Computed values

Formula & Symmetry & Functional & Result \\
\hline
K3CePr2Se6 & C2/m & r2SCAN+rVV10 & mean Bader basin volume (K) 21.6 Å³; mean Bader basin volume (Ce) 21.5 Å³; mean Bader basin volume (Pr) 20.9 Å³; mean Bader basin volume (Se) 40.7 Å³ \\
Pt$_2$Sn$_3$ & P6$_3$/mmc, no. 194 & r²SCAN & mean Bader basin volume (Pt) 23.7 Å³; mean Bader basin volume (Sn) 20.2 Å³ \\
Cs$_4$KO$_{12}$Pu$_3$ & I4/m, no. 87 & r2SCAN+U & mean Bader basin volume (Cs) 30.1 Å³; mean Bader basin volume (K) 17.9 Å³; mean Bader basin volume (Pu) 13.9 Å³; mean Bader basin volume (O) 14.6 Å³ \\
GaI$_6$K$_2$Y & R3, no. 146 & r2SCAN+rVV10 & mean Bader basin volume (K) 23.4 Å³; mean Bader basin volume (Y) 16.0 Å³; mean Bader basin volume (Ga) 24.1 Å³; mean Bader basin volume (I) 55.0 Å³ \\
Br$_3$KSn & Cmcm, no. 63 & r2SCAN+rVV10 & mean Bader basin volume (K) 21.7 Å³; mean Bader basin volume (Sn) 23.4 Å³; mean Bader basin volume (Br) 39.8 Å³ \\
CoMn$_5$O$_{12}$ & C2/m, no. 12 & r2SCAN+U+rVV10 & mean Bader basin volume (Co) 6.9 Å³; mean Bader basin volume (Mn) 6.8 Å³; mean Bader basin volume (O) 12.1 Å³ \\
MnRhSi$_2$Y & I$\bar{4}$m2, no. 119 & r²SCAN & mean Bader basin volume (Y) 14.8 Å³; mean Bader basin volume (Mn) 12.4 Å³; mean Bader basin volume (Rh) 20.1 Å³; mean Bader basin volume (Si) 17.3 Å³ \\
ClGaO$_2$Sr & C2/m, no. 12 & r²SCAN & mean Bader basin volume (Sr) 17.8 Å³; mean Bader basin volume (Ga) 8.4 Å³; mean Bader basin volume (O) 14.8 Å³; mean Bader basin volume (Cl) 32.8 Å³ \\